Calculated properties

- rhombohedral YOF [R-3m, no. 166], Na-for-Y substitution: r2SCAN (remark: this charge state isn't settled) closest sodium–fluorine distance, charge state +2 2.09 Å, magnitude of the Na displacement from its lattice site for defect charge +2 0.62 Å, closest sodium–fluorine distance, charge state +1 2.16 Å, magnitude of the Na displacement from its lattice site for defect charge +1 0.49 Å
- fluorite CaF2, Na-for-Ca substitution: DD-RSH-CAM closest sodium–fluorine distance, charge state +1 2.23 Å, magnitude of the Na displacement from its lattice site for defect charge +1 0.21 Å, closest sodium–fluorine distance, charge state 0 2.25 Å, magnitude of the Na displacement from its lattice site for defect charge 0 0.27 Å, closest sodium–fluorine distance, charge state -1 2.45 Å, magnitude of the Na displacement from its lattice site for defect charge -1 0.01 Å